Calculated properties

When a wurtzite-type Al0.67Sc0.33N(0001) capacitor with Ti-terminated TiN(111) electrodes at zero bias (8 cation planes thick, ordered alloy with zigzag chains of the rarer cation, rock-salt TiN strained to fit the film, abrupt single-domain model, with 1/3 H added for each outermost cation at its top interface, polarized toward the top interface) is calculated with r2SCAN+rVV10 (remark: not checked against measurements), the bulk ⟨Δz⟩ (mean out-of-plane polar cation–anion offset) is 0.50 Å.